ordered Sn$_{0.5}$Ge$_{1.5}$SiN$_{4}$ in Pm, #6, Vac$_{\mathrm{Ge}}^{×}$ defect (site 3 of 3), relative to the pure elements, supercell of 28 atoms | DFT-LDA (remark: doubtful: it includes the strain energy of another functional's geometry) | defect formation enthalpy ΔH$_{f}$ 9.55 eV
D022 Al$_{3}$Ta in I4/mmm, #139, Vac$_{\mathrm{Ta}}^{×}$ defect, 36-atom cell, Ta-rich growth conditions | DFT (PBE) | defect formation enthalpy ΔH$_{f}$ 1.81 eV
AsGeSe, Vac$_{\mathrm{Ge}}^{×}$ defect (site 1 of 2) in a sheet, relative to the pure elements, supercell of 24 atoms | PBE+D3(BJ) (remark: doubtful: it includes the strain energy of another functional's geometry) | defect formation enthalpy ΔH$_{f}$ 2.23 eV
Bi$_{3}$SbTe$_{6}$, Sb$_{\mathrm{Bi}}^{×}$ defect (site 2 of 3) in a sheet, relative to the pure elements, supercell of 20 atoms | DFT (PBEsol) (remark: doubtful: it includes the strain energy of another functional's geometry) | defect formation enthalpy ΔH$_{f}$ 0.31 eV
Cu$_{2}$HfP$_{2}$ in P$\bar{3}$m1, #164, Cu$_{\mathrm{i}}^{×}$ defect, relative to the pure elements, supercell of 30 atoms | r2SCAN meta-GGA | defect formation enthalpy ΔH$_{f}$ 1.42 eV
NaSb in P2$_{1}$/c, #14, Na$_{\mathrm{Sb}}^{×}$ defect (site 2 of 2), 32-atom cell, Sb-rich growth conditions | SevenNet-0 (machine-learned potential) | defect formation enthalpy ΔH$_{f}$ 0.81 eV
NdRh2Si2 in I4/mmm, V_Si^0, supercell size: 25 atoms, reference: pure elements | SevenNet-l3i5 (machine-learned potential) | defect formation enthalpy ΔH$_{f}$ 2.49 eV
ordered CuGa$_{0.5}$Al$_{0.5}$O$_{2}$ in C2/m, #12, Vac$_{\mathrm{Cu}}^{×}$ defect, (10$\bar{1}$0) biaxial strain ε = +2.4%, 32-atom cell, relative to the pure elements | DFT (PBEsol) | defect formation enthalpy ΔH$_{f}$ 1.18 eV
Ge$_{3}$SiSn$_{2}$ in P3m1, #156, Vac$_{\mathrm{Ge}}^{×}$ defect (next to 1 Ge and 3 Si), relative to the pure elements, supercell of 24 atoms | SevenNet-0 (machine-learned potential) | defect formation enthalpy ΔH$_{f}$ 0.63 eV
MoN$_{4}$NbZr$_{2}$ in Pmm2, #25, Zr$_{\mathrm{Nb}}^{×}$ defect, relative to the pure elements, supercell of 32 atoms | DFT-LDA | defect formation enthalpy ΔH$_{f}$ -1.28 eV
δ′-NTi$_{2}$, Ti$_{\mathrm{i}}^{×}$ defect, 30-atom cell, N-rich growth conditions | r2SCAN meta-GGA | defect formation enthalpy ΔH$_{f}$ 6.51 eV
Sc3Al2GaN6 in R3, neutral Sc vacancy, 24-atom cell, from the pure elements | DFT (PBE) | defect formation enthalpy ΔH$_{f}$ 9.63 eV
CHfN$_{3}$Zr$_{3}$ in Amm2, #38, N$_{\mathrm{i}}^{×}$ defect, relative to the pure elements, supercell of 32 atoms | SevenNet-0 (machine-learned potential) | defect formation enthalpy ΔH$_{f}$ 1.19 eV
CdHg$_{5}$Te$_{6}$ in P31m, #157, Vac$_{\mathrm{Hg}}^{×}$ defect (site 1 of 2), relative to the pure elements, supercell of 36 atoms | DFT (PBEsol) | defect formation enthalpy ΔH$_{f}$ 1.53 eV
CeCo2Si2 in I4/mmm, neutral Co-on-Ce antisite, 25-atom cell, from the pure elements | RPBE (remark: doubtful: it includes the strain energy of another functional's geometry) | defect formation enthalpy ΔH$_{f}$ 3.14 eV
corundum-type Ga$_{2}$O$_{3}$, O$_{\mathrm{i}}^{×}$ defect, 40-atom cell, Ga-rich growth conditions | PET-OMat-S (machine-learned potential) | defect formation enthalpy ΔH$_{f}$ 5.92 eV